Computed values

Crystal	Case	Method	d_min(Cl_ads-Hf_surf) [angstrom]	d_min(Ti_ads-O_surf) [angstrom]	Largest Δd(Ti-Cl) on adsorption [angstrom]
TiCl4 on clean monoclinic HfO2(-111)	coverage 0.76 per nm², intact	r²SCAN+rVV10	2.73	1.75	0.364